With DFT-PBEsol, we obtain for Al8C3Si3 (C2/m) an E<sub>f</sub> of 0.2 eV per atom.